Calculated properties

## amorphous InGaZnO4, Zn atom (bonded to 4 O; 3.60 Å from the defect) at an O vacancy holding one H (charge -1; as H on metal; the missing O was bonded to 1 In, 1 Ga and 1 Zn; nearest metals Ga at 1.8 Å, Zn at 2.1 Å, In at 2.6 Å, Zn at 2.7 Å and Zn at 3.3 Å)
LAK on r2SCAN geometries results
remark: such values missed their lab check; a learned potential made the glass; it may ionize in a larger cell; metals trap two of the electrons, and in HSE06 such forms are almost never as stable as charge +1; includes a lasting rearrangement of the glass
quadrupole coupling C_Q of ⁶⁷Zn: 17.9 MHz